Calculated properties

crystal & space group & system & method & result & measured \\
\hline
Al4 Cu1 Ru1 & #139 & - & r²SCAN & lattice parameter a 6.032 angstrom; cell parameter along the c axis 5.409 angstrom & - \\
Fe2 Ga2 Hf1 Ir2 Ti1 & #115 & - & r²SCAN & lattice parameter a 4.276 angstrom; cell parameter along the c axis 6.069 angstrom & - \\
Cl2 Rb1 & #139 & sulfur on the chlorine site (S_Cl) (6-fold site), sublattice concentration 1/20 & r²SCAN & lattice parameter a 4.526 angstrom; cell parameter along the c axis 20.79 angstrom; mean shortest interatomic distance from the doping site 2.089 angstrom; change in average atomic volume 0.556 % & - \\
As1 Cs2 Sb1 Sr2 & #99 & - & r²SCAN & lattice parameter a 5.592 angstrom; cell parameter along the c axis 8.623 angstrom & - \\
MgO & Fm-3m & - & r²SCAN & lattice parameter a 4.195 angstrom; mass per unit volume 3.626 g/cm^3; avg. NN distance r_NN 2.097 angstrom; avg. distance from Mg to its 6 NNs 2.097 angstrom & a = 4.211 Å (periclase, powder, from sulfate calcined at 1200-1500 C, 30 nm crystallites), density = 3.584 g/cm³ (periclase, single crystal, 298 K) \\
Mg2 O3 Zn1 & #131 & mercury on the zinc site (Hg_Zn), sublattice concentration 1/8 & r²SCAN & lattice parameter a 5.585 angstrom; cell parameter along the c axis 5.652 angstrom; average bond length at the dopant site (4 nearest neighbors) 2.230 angstrom; change in average atomic volume 1.647 % & - \\
Ag1 O8 Pd4 & #12 & sulfur on the oxygen site (S_O) (site 2 of 3), sublattice concentration 1/16 & r²SCAN & lattice parameter a 10.71 angstrom; cell parameter along the b axis 6.166 angstrom; cell parameter along the c axis 5.782 angstrom; average bond length at the dopant site (3 nearest neighbors) 2.326 angstrom; change in average atomic volume 1.684 % & - \\
Cl2 Mo1 O2 & #26 & - & r2SCAN+rVV10 & lattice parameter a 7.896 angstrom; cell parameter along the b axis 3.923 angstrom; cell parameter along the c axis 7.710 angstrom; mass per unit volume 2.765 g/cm^3; avg. NN distance r_NN 1.949 angstrom; mean interlayer spacing ⟨d⟩ 7.896 angstrom & Cl2 Mo1 O2 (phase not stated): density = 3.31 g/cm³ (290 K) \\